Hf2NbAg (P4/mmm) | DFT-HSE06 | DOS near EF (about ±0.4 eV) 0.820 states/eV per atom
HfMoN (P3m1), P_N defect, 1 in 9 | DFT (LDA) | DOS near EF (about ±0.4 eV) 0.450 states/eV per atom
Ti2IrGe2 (P4/mnc) | r2SCAN+SOC | DOS near EF (about ±0.4 eV) 0.645 states/eV per atom
CoAl3 (Cmcm) | HISS | DOS near EF (about ±0.4 eV) 0.194 states/eV per atom
tricopper silicide (Cu3Si) (Pmmn), Cu_Si[0] defect, 32-atom cell | vdW-DF2 | DOS near EF (about ±0.4 eV) 0.277 states/eV per atom
Ta3Nb5N8 (P-6m2) | DFT-PBEsol | DOS near EF (about ±0.4 eV) 0.202 states/eV per atom
Au3Ag2In4 (P3m1), In_Au[0] defect (next to 4 Ag and 4 In), 36-atom cell | rMS-RPBEl | DOS near EF (about ±0.4 eV) 0.337 states/eV per atom
cubic titanium trialuminide, In_Ti defect, 1 in 8 | DFT-r2SCAN | DOS near EF (about ±0.4 eV) 0.506 states/eV per atom
In7GeN6As2 (Pmm2), far pair | TM | DOS near EF (about ±0.4 eV) 0.123 states/eV per atom
Ba2MgRuO6 (Fm-3m), Sn_Mg defect, 1 in 4 | r2SCAN+rVV10 (remark: not the ground state) | DOS near EF (about ±0.4 eV) 0.247 states/eV per atom | spin polarization near the Fermi level 97.77 % | total spin magnetic moment of the cell 10 μB | max. atomic spin moment ms 1.432 μB
Ba5SnGe2 (Fmmm) | DFT-r2SCAN | DOS near EF (about ±0.4 eV) 0.421 states/eV per atom
Ta4CoP (P4/mcc), Te_P defect, 1 in 4 | optB88-vdW | DOS near EF (about ±0.4 eV) 0.701 states/eV per atom
Mg4La3Ag4 (Immm) | DFT-PBEsol | DOS near EF (about ±0.4 eV) 0.866 states/eV per atom
ScZr5N6 (C2/m), Sn_Zr defect (site 3 of 3), 1 in 15 | DFT-r2SCAN | DOS near EF (about ±0.4 eV) 0.286 states/eV per atom
Zr2RuZn3 (R-3m), Zr_Zn[0] defect, 24-atom cell | DFT (LDA) | DOS near EF (about ±0.4 eV) 0.859 states/eV per atom
NiAg5Cu6Sn4 (Pm), Ag_Cu[0] defect (next to 2 Ag, 4 Cu, 2 Ni and 4 Sn), 32-atom cell | HSEsol | DOS near EF (about ±0.4 eV) 0.240 states/eV per atom
ZrNbMo (Imma), W_Mo defect, 25% W | DFT-r2SCAN | DOS near EF (about ±0.4 eV) 1.050 states/eV per atom
Y2Pd5Ag (I4/mmm) | vdW-DF-cx | DOS near EF (about ±0.4 eV) 0.174 states/eV per atom
ZrSi2-type hafnium disilicide | TM | DOS near EF (about ±0.4 eV) 0.279 states/eV per atom
Cu11Al (P-62m), Au_Cu defect (site 4 of 4), 1 in 33 | OFR2 (remark: doubtful) | DOS near EF (about ±0.4 eV) 0.281 states/eV per atom
Sc3RuRh2Ga3 (P-62m), Ga_Rh[0] defect, 27-atom cell | DFT-PBEsol | DOS near EF (about ±0.4 eV) 0.654 states/eV per atom
Sc3GeN (Cmcm) | HSEsol | DOS near EF (about ±0.4 eV) 0.455 states/eV per atom
MgSc3O (Pm-3m), neutral O vacancy, 40-atom cell | DFT-PBEsol | DOS near EF (about ±0.4 eV) 0.836 states/eV per atom
V3S4 (P63/m), Ti substituting for V, 1 in 12 | DFT-r2SCAN | DOS near EF (about ±0.4 eV) 0.513 states/eV per atom